α-cristobalite SiO₂(101) with a surface NH₂ density of 4.9 nm⁻², etch step (*O)SiF3 + HF(g) + NH3(g) → *OH + NH3(g) + SiF4(g) (HF breaking the last Si-O back bond, with NH3 as the proton's relay; once the site has reacted with 2 HF), computational cell spanning 1.63 nm² in the surface plane | transition-state theory on HSE06-D3(BJ)//r2SCAN+rVV10 (remark: r2SCAN+rVV10 missed its lab check on barriers; the products lie above the transition state; the surface is metastable, as it has a lower form) | decimal logarithm of the rate constant for barrier crossing from an intermediate, k in s⁻¹, 25 °C 3.3 | decimal logarithm of the rate constant for barrier crossing from an intermediate, k in s⁻¹, 250 °C 7.7 | decimal logarithm of the rate constant for barrier crossing from an intermediate, k in s⁻¹, 600 °C 10.1
otherwise clean germanium(001)-2×1, strained by −3.0% in-plane, reaction PH2* → PH* + H* (decomposition of an adsorbed fragment; the group's H moves to a surface Ge atom that is two bonds from its site, and its P atom bonds to a surface Ge atom that is two bonds from its site) at the two atoms of one dimer (Ge-PH2 and Ge-H), cell cross-section 2.41 nm² parallel to the surface | transition-state theory on rev-vdW-DF2//r2SCAN+rVV10 (remark: r2SCAN+rVV10 missed its lab check on barriers; may be too high, as neighbouring dimers tilt alike at a saddle) | log10 of k in 1/s for the activated step at a temperature of 300 °C 3.7 | log10 of k in 1/s for the activated step at a temperature of 400 °C 5.1 | log10 of k in 1/s for the activated step at a temperature of 500 °C 6.2
Si(100)-(2×1), with one H on each dimer atom, reaction Si-H* + SiH3(NMe2) → Si-SiH3* + HNMe2 (ligand exchange on a hydrogen-ended surface), 1.18 nm² cell | transition-state theory on HSE06-D3(BJ)//r2SCAN+rVV10 with a ωB97M-V cluster correction (remark: not checked against measurements) | log10 of the first-order rate constant in s⁻¹ for barrier crossing from the adsorbed state at 300 °C 1.7 | log10 of the first-order rate constant in s⁻¹ for barrier crossing from the adsorbed state at 400 °C 3.2
β-Si3N4(0001) with 6.0 NH2 and 6.0 NH per nm², reaction N-H* + TiBr4 → N-TiBr3* + HBr (first ligand exchange), 1.50 nm² cell | transition-state theory on r2SCAN+rVV10 (remark: this method missed its lab check on barriers; a lower path may exist) | log k (k in s⁻¹) for crossing the barrier from an intermediate, 300 °C 4.9 | log k (k in s⁻¹) for crossing the barrier from an intermediate, 400 °C 6.0
hydroxylated α-Al₂O₃(0001), with 15.3 bridging OH per nm², reaction O-H* + O-Ta(NMe2)4* → (O)2Ta(NMe2)3* + HNMe2 (later ligand exchange; following O-H* + Ta(NMe2)5 → O-Ta(NMe2)4* + HNMe2; the grafted Ta is bonded to one O of the surface), calculated in a cell of 1.37 square nanometers | transition-state theory on HSE06-D3(BJ)//r2SCAN+rVV10 (remark: r2SCAN+rVV10 missed its lab check on barriers; a lower path may exist) | decimal log of the per-second rate constant for surmounting the reaction barrier at 100 °C 5.5 | decimal log of the per-second rate constant for surmounting the reaction barrier at 200 °C 7.1 | decimal log of the per-second rate constant for surmounting the reaction barrier at 300 °C 8.2 | decimal log of the per-second rate constant for surmounting the reaction barrier at 400 °C 8.9